{"compound": "ScRhZn2", "space_group": "I4/mmm", "method": "r²SCAN", "bulk resistivity times mean free path along the axis where the product is largest [×10⁻¹⁶ Ω m²]": 18.3}
{"compound": "NaLi3NiTeO6", "space_group": "C2", "method": "r2SCAN+U", "net magnetic moment μ [μ_B/atom]": 0.00}
{"compound": "Ni5HfO4(BO3)2", "space_group": "Pnma", "method": "r2SCAN+U", "bulk modulus B [GPa]": 179}
{"compound": "CsNiP", "space_group": "P-1", "method": "r2SCAN+rVV10", "magnetization [T]": 0.032, "Fermi-level spin polarization [%]": 6}
{"compound": "La3PdPt3", "space_group": "Imm2", "method": "r²SCAN", "ε′(633 nm)": 7.6, "imaginary part of the dielectric function at 633 nm": 15}
{"compound": "NaBaCrF6", "space_group": "P312", "method": "HSE", "size of the largest magnetic moment inside any chromium atomic sphere [μB]": 2.44}
{"compound": "MnIn2SnCl6", "space_group": "R-3", "method": "r2SCAN+U+rVV10", "Mn-projected spin moment magnitude from a calculation with spin-orbit coupling [μB]": 4.46}
{"compound": "C4H14F2N2O10P2U2", "space_group": "P-1", "method": "HSE", "calculated bandgap energy [eV]": 4.48}
{"compound": "In6GaBi2", "space_group": "C2/m", "method": "r2SCAN+rVV10", "volume-normalised absorption cross-section of a small spherical particle in water over 400–700 nm [μm²/μm³]": 6.8, "volume-normalised absorption cross-section of a small spherical particle in water over 700–1350 nm [μm²/μm³]": 1.7}
{"compound": "Sr2Rh3PtAs4", "space_group": "P-4m2", "method": "r²SCAN", "CIELAB lightness L*": 74, "colour parameter a*": -1, "b*": 9, "C*ab": 9}
{"compound": "LaAg2GeSi", "space_group": "I4mm", "method": "r²SCAN", "unscreened Drude plasma energy [eV]": 4.24, "lowest unscreened intraband plasma energy over electric-field directions [eV]": 4.05, "lowest plasmon frequency [eV]": 13.13, "αs (opaque sample) [%]": 48, "daylight transmittance of a 10 nm film [%]": 29, "width of the hyperbolic frequency range [eV]": 0.00}
{"compound": "Sc4Ni3", "space_group": "C2/m", "method": "r²SCAN", "average interband ε₂ between 800 and 2500 nm": 33}
{"compound": "C8H22CeCl3O3", "space_group": "P-1", "method": "r2SCAN+rVV10", "energy offset ΔE to the next same-spin valence band [eV]": 0.02, "energy separation between the spin-up and spin-down valence-band maxima [eV]": 2.60}
{"compound": "YFeNi2", "space_group": "R-3m", "method": "r2SCAN+SOC", "Ni orbital moment for magnetization along the c axis [μB]": 0.029, "orbital magnetic moment of nickel with spins along the a axis [μB]": 0.034}
{"compound": "Sr2Mn2P2N", "space_group": "C2/m", "method": "r²SCAN", "stiffness matrix element C46 [GPa]": 4.1}
{"compound": "ErAuAl", "space_group": "Pnma", "method": "r²SCAN", "plasma energy ħω_p [eV]": 3.65, "RMS Fermi velocity [×10⁵ m/s]": 4.54, "product of electrical resistivity ρ and carrier mean free path λ [×10⁻¹⁶ Ω m²]": 18.3, "minimum plasma energy ħω_p [eV]": 2.79, "maximum plasma frequency [eV]": 4.66, "resistivity × MFP along the best axis [×10⁻¹⁶ Ω m²]": 11.0}